Calculated properties

Compound & Symmetry & Theory & Remark & Elongation of the Wulff shape \\
\hline
Cu2CdSiTe2Se2 & Fmm2 & r2SCAN+rVV10 & with most of the surface rearranged & 1.01 \\